DFT results

crystal & space group & system & method & remark & result \\
\hline
HfNb$_{6}$MoN$_{8}$ & Pmm2 & substitutional vanadium impurity at the Nb site (site 3 of 6), 1 out of 12 & HISS & - & D(E) averaged from about 0.4 eV below to about 0.4 eV above E$_{F}$ 0.130 states/eV per atom \\
WC-type hafnium monosulfide & - & - & HISS & - & D(E) averaged from about 0.4 eV below to about 0.4 eV above E$_{F}$ 0.054 states/eV per atom \\
CuNi2Ag3Al2 & Pmm2 & - & HSEsol & - & D(E) averaged from about 0.4 eV below to about 0.4 eV above E$_{F}$ 0.301 states/eV per atom \\
Cu$_{4}$In$_{3}$Sn$_{3}$BiSb & Pm & - & r2SCAN & - & D(E) averaged from about 0.4 eV below to about 0.4 eV above E$_{F}$ 0.351 states/eV per atom; ΔH$_{mix}$ relative to Cu$_{4}$In$_{3}$Sn$_{3}$Sb$_{2}$ (R3m) and Cu$_{4}$In$_{3}$Sn$_{3}$Bi$_{2}$ (R3m) -0.581 meV atom⁻¹ \\
MAX-phase V$_{2}$GaC & - & substitutional Sc impurity at the Ga site, 1 out of 8 & SG4 & - & D(E) averaged from about 0.4 eV below to about 0.4 eV above E$_{F}$ 0.614 states/eV per atom \\
TaPd & P4/nmm & Ti substituting for Pd, 1 in 16 & HSE06 & - & D(E) averaged from about 0.4 eV below to about 0.4 eV above E$_{F}$ 0.480 states/eV per atom \\
In$_{4}$N$_{2}$PAs & P3m1 & neutral missing In atom (next to 3 N), supercell of 32 atoms & MGGAC & - & D(E) averaged from about 0.4 eV below to about 0.4 eV above E$_{F}$ 0.296 states/eV per atom \\
Zr$_{5}$Te$_{6}$ & P-3m1 & substitutional I impurity at the Te site (site 1 of 3), 1 out of 18 & PBEsol & - & D(E) averaged from about 0.4 eV below to about 0.4 eV above E$_{F}$ 0.614 states/eV per atom \\
HfPd$_{2}$In & P4/mmm & neutral In antisite on the Pd site, supercell of 32 atoms & r2SCAN+SOC & - & D(E) averaged from about 0.4 eV below to about 0.4 eV above E$_{F}$ 0.397 states/eV per atom \\
Rh3Cu & I4/mmm & Ag substituting for Cu, 10% Ag & PBEsol & - & D(E) averaged from about 0.4 eV below to about 0.4 eV above E$_{F}$ 1.472 states/eV per atom \\
V$_{3}$Se$_{4}$ & C2/m & - & SCAN & - & D(E) averaged from about 0.4 eV below to about 0.4 eV above E$_{F}$ 0.426 states/eV per atom; near-E$_{F}$ spin polarization 14.44 %; largest local magnetic moment (spin contribution) 2.248 μ_B \\
Ba$_{3}$ZrCr$_{2}$O$_{9}$ & P-3m1 & neutral missing O atom (next to 2 Cr), supercell of 30 atoms & BEEF-vdW & - & D(E) averaged from about 0.4 eV below to about 0.4 eV above E$_{F}$ 0.328 states/eV per atom; near-E$_{F}$ spin polarization 99.89 %; total spin magnetic moment of the cell 10 μ_B; largest local magnetic moment (spin contribution) 2.306 μ_B \\
Pd$_{3}$Au$_{2}$In$_{2}$ & R-3m & neutral missing In atom, supercell of 28 atoms & r2SCAN+SOC & - & D(E) averaged from about 0.4 eV below to about 0.4 eV above E$_{F}$ 0.377 states/eV per atom \\
CrAg3Se4 & P-43m & Zn substituting for Ag, 1 in 12 & r2SCAN & - & D(E) averaged from about 0.4 eV below to about 0.4 eV above E$_{F}$ 0.476 states/eV per atom; near-E$_{F}$ spin polarization 38.03 %; total spin magnetic moment of the cell 5.583 μ_B; largest local magnetic moment (spin contribution) 2.231 μ_B \\
Mg5Si3 & Fmmm & - & PBEsol & - & D(E) averaged from about 0.4 eV below to about 0.4 eV above E$_{F}$ 0.350 states/eV per atom \\
Hf$_{5}$Ge$_{3}$ & P6$_{3}$/mcm & substitutional Sb impurity at the Ge site, 1 out of 12 & r2SCAN & - & D(E) averaged from about 0.4 eV below to about 0.4 eV above E$_{F}$ 0.481 states/eV per atom \\
4H-niobium diselenide & - & substitutional Zn impurity at the Nb site (site 1 of 3), 6.25% Zn substitution & HISS & doubtful: the cells may differ in a second way, such as a distortion that only some of them made, so their differences needn't come from the stated change & D(E) averaged from about 0.4 eV below to about 0.4 eV above E$_{F}$ 0.452 states/eV per atom \\
YHf$_{2}$N$_{3}$ & C2/m & substitutional C impurity at the N site (site 1 of 2), 1 out of 15 & HSE06 & - & D(E) averaged from about 0.4 eV below to about 0.4 eV above E$_{F}$ 0.189 states/eV per atom \\
HfPt$_{2}$Pb & P4/mmm & - & r2SCAN & - & D(E) averaged from about 0.4 eV below to about 0.4 eV above E$_{F}$ 0.596 states/eV per atom \\
TiTa$_{2}$Si$_{6}$ & C222 & - & r2SCAN & - & D(E) averaged from about 0.4 eV below to about 0.4 eV above E$_{F}$ 0.253 states/eV per atom \\
Co$_{6}$Ga$_{5}$Al & Cmmm & neutral missing Ga atom (site 2 of 3), supercell of 36 atoms & GAM & - & D(E) averaged from about 0.4 eV below to about 0.4 eV above E$_{F}$ 0.533 states/eV per atom \\
Ni$_{2}$CuTe$_{6}$ & C2/m & - & LDA & - & D(E) averaged from about 0.4 eV below to about 0.4 eV above E$_{F}$ 0.575 states/eV per atom \\
TaW3S5Se3 & P3m1 & Nb substituting for W (site 1 of 3), 1 in 9 & r2SCAN+D3(BJ) & - & D(E) averaged from about 0.4 eV below to about 0.4 eV above E$_{F}$ 0.254 states/eV per atom \\
CoPd$_{2}$PtSe$_{6}$ & R-3 & - & OFR2 & - & D(E) averaged from about 0.4 eV below to about 0.4 eV above E$_{F}$ 0.553 states/eV per atom; ΔH$_{mix}$ relative to CoPd$_{3}$Se$_{6}$ (R-3) and CoPt$_{3}$Se$_{6}$ (R-3) 25.58 meV atom⁻¹ \\
D022 tantalum trialuminide & - & substitutional Mn impurity at the Ta site, 11.1% Mn substitution & PBEsol & - & D(E) averaged from about 0.4 eV below to about 0.4 eV above E$_{F}$ 0.212 states/eV per atom; near-E$_{F}$ spin polarization 5.16 %; total spin magnetic moment of the cell 1.958 μ_B; largest local magnetic moment (spin contribution) 2.136 μ_B \\
Nb2W3Mo2 & R-3m & neutral W-on-Nb antisite, 28-atom cell & r2SCAN+SOC & - & D(E) averaged from about 0.4 eV below to about 0.4 eV above E$_{F}$ 0.422 states/eV per atom \\
CoPdNi$_{5}$ & I4mm & neutral Pd antisite on the Ni site (site 5 of 5), supercell of 35 atoms & r2SCAN & - & D(E) averaged from about 0.4 eV below to about 0.4 eV above E$_{F}$ 1.118 states/eV per atom; near-E$_{F}$ spin polarization -72.46 %; total spin magnetic moment of the cell 28.88 μ_B; largest local magnetic moment (spin contribution) 1.968 μ_B \\
CoPdO$_{3}$ & R-3 & neutral missing Pd atom, supercell of 40 atoms & HSE06 & - & D(E) averaged from about 0.4 eV below to about 0.4 eV above E$_{F}$ 0.393 states/eV per atom \\
CoGaGe & P4/nmm & Au substituting for Co, 1 in 8 & PBEsol & - & D(E) averaged from about 0.4 eV below to about 0.4 eV above E$_{F}$ 0.478 states/eV per atom; near-E$_{F}$ spin polarization -6.42 %; total spin magnetic moment of the cell 4.018 μ_B; largest local magnetic moment (spin contribution) 0.612 μ_B \\
MgLa2Al & P4/mmm & - & MGGAC & - & D(E) averaged from about 0.4 eV below to about 0.4 eV above E$_{F}$ 0.661 states/eV per atom \\
Hf$_{2}$Ta$_{2}$V$_{3}$C$_{7}$ & R-3m & substitutional Zr impurity at the Ta site, 16.7% Zr substitution & rMS-RPBEl & - & D(E) averaged from about 0.4 eV below to about 0.4 eV above E$_{F}$ 0.393 states/eV per atom \\
Sr$_{2}$Ag & C2/m & substitutional Ba impurity at the Sr site (3-fold site), 1 out of 24 & r2SCAN+SOC & - & D(E) averaged from about 0.4 eV below to about 0.4 eV above E$_{F}$ 0.820 states/eV per atom \\